orthorhombic AsCs5F2S4 (#38) by HSEsol → calculated least direct gap 3.21 eV, calculated band gap with spin-orbit coupling 3.21 eV, density 3.56 g/cm³, energy above competing phases 57 meV/atom
trigonal BNTi2 (#164), (10-12) facet by r²SCAN → surface energy 2.01 J/m²
orthorhombic Br4NiZn (#63) by r2SCAN+rVV10 → net moment 0.00 μB per atom
orthorhombic GeNbRu (#62) by r²SCAN → shear modulus 82 GPa, Young's modulus 218 GPa
tetragonal N4OSr4U (#87) by r²SCAN → bulk modulus 88 GPa
tetragonal BeCsNbSe4 (#82) by r²SCAN → bulk modulus 14 GPa
orthorhombic Cd2Se3Zn (#62) by r2SCAN+rVV10 → density 5.45 g/cm³, energy above competing phases 35 meV/atom, cohesive energy 2.80 eV/atom
trigonal Hg3S16W8 (#164), H interstitial by a hydrogen-like model (on r2SCAN+rVV10's band mass) (remark: a hydrogen-like estimate) → defect's donor level, below the conduction-band bottom 0.08 eV, defect's deepest level, from the nearer band edge 0.08 eV
orthorhombic Hf3NiS6 (#62) by r²SCAN → net moment 0.00 μB per atom
hexagonal B2Co3Y (#191) by r²SCAN → density 7.42 g/cm³, energy above competing phases 34 meV/atom, cohesive energy 5.52 eV/atom, states at Fermi level 0.32 per eV per atom
tetragonal Al6CaPd (#123) by r²SCAN → energy of formation -0.41 eV per atom
La4NiBi2 (I-42d), (210) surface, no spin by GGA-PBEsol → surface energy 0.83 J/m²
cubic C7Ti8 (#225) by r²SCAN → volume 10.8 Å³ per atom
trigonal CaLa4O13Si3 (#147) by r2SCAN+rVV10 → shear modulus 55 GPa, Young's modulus 144 GPa
NiAs-type baria, temperature: 1000, phases: crystal by r²SCAN → volume of the crystal at 1000 K, by ab initio dynamics 21.72 Å³ per atom
Cd3ZnO4 (Pmn21) by r2SCAN+rVV10 → density 7.68 g/cm³, energy above competing phases 33 meV/atom, cohesive energy 3.50 eV/atom